Calculations on Ge3Ga3Sb3Se2S (P31m) with PBEsol+D3(BJ) (remark: doubtful: it relaxed to a cell whose proportions differ from the given one's by over 8%) yield an average volume per atom of 24.5 Å³/atom.